Simulation summary

Q: What does DFT (r2SCAN) give for Rb$_{2}$Os$_{3}$O$_{13}$ in C2?
A: The E$_{form}$ is -1.22 eV/atom.

Q: What does hybrid DFT (HSE06) give for AuTeBr7 in P-1?
A: The computed band gap is 1.72 eV.